DFT (r2SCAN) gives orthorhombic LiCu2BP2O8(OH)2 in P212121 an E_f of -1.89 eV/atom.
DFT (r2SCAN) gives tetragonal LiCuPdCl6 in P42nm an E_f of -0.94 eV/atom.
DFT (r2SCAN) gives orthorhombic Y2In5Sn in Pbam an E_f of -0.51 eV/atom.
r2SCAN+U+rVV10 predicts that trigonal HgVCl2 in P-3m1 has an E_f of -1.16 eV/atom.
DFT (r2SCAN) predicts that monoclinic Li2MnS3 in C2/m has an E_f of -1.15 eV/atom.
DFT (r2SCAN) gives RbIrIO6 in P312 an E_f of -0.82 eV/atom.
r2SCAN+rVV10 gives Al2RhC4O4Cl7 in P-1 an E_f of -1.20 eV/atom.
DFT (r2SCAN) predicts that RbAgRhF6 in P312 has an E_f of -1.97 eV/atom.
DFT (r2SCAN) gives Nd2Fe2O3Se2 in I4/mmm an E_f of -2.21 eV/atom.
r2SCAN+rVV10 gives rhombohedral TlAuCl2 in R-3m an E_f of -0.64 eV/atom.
DFT (r2SCAN) predicts that hexagonal DyPdSb in P63mc has an E_f of -1.20 eV/atom.
DFT (r2SCAN) gives tetragonal Zr5Ga2Sb in I4/mcm an E_f of -0.67 eV/atom.
r2SCAN+rVV10 gives hexagonal Lu6MoSb2 in P-62m an E_f of -0.60 eV/atom.
r2SCAN+U+rVV10 gives In4CrCl6 in P4/mnc an E_f of -1.04 eV/atom.
DFT (r2SCAN) gives Zr3PdN in Cmcm an E_f of -1.15 eV/atom.
DFT (r2SCAN) gives tetragonal Mg2IrCu in P4/mmm an E_f of -0.26 eV/atom.